Formula & Case & Theory & Remark & Result \\
\hline
the reaction cyclo[CH(CH2CH3)CH2CH2CH2CH2CH2]* → cyclo[C(CH2CH3)CH2CH2CH2CH2CH2]* + H* on Mo(111) & - & RPBE//rev-vdW-DF2 & not checked against measurements & reaction energy (each species adsorbed separately) 0.51 eV \\
CH$_3$CH* -> CH$_3$C* + H* on δ-Ni$_2$Si(100) with Ni termination, in the b < a < c setting & - & r2SCAN+rVV10//rev-vdW-DF2 & not checked against measurements & reaction energy (each species adsorbed separately) 0.05 eV \\
elementary step cyclo[CH(O)CHCHCHCHCH]* + O* -> cyclo[CCHCH(O)CHCHCH]* + OH* on the Ru(0001) surface & - & RPBE//rev-vdW-DF2 & not checked against measurements & reaction energy (each species adsorbed separately) 1.06 eV \\
amorphous SiO$_2$ with 4.1 OH per 100 Å² of surface & reaction OH* + benzotriazole → C6H4N3* + H2O, 1.45 nm² cell & HSE06-D3(BJ)//r2SCAN+rVV10 & not checked against measurements; one patch of a glass that a learned potential made; the slab has a lower form & reaction energy (from the separated reactants to the adsorbed products) -0.47 eV; reaction energy (from the separated reactants to the separated products) 0.10 eV; desorption energy of the gaseous product 0.57 eV \\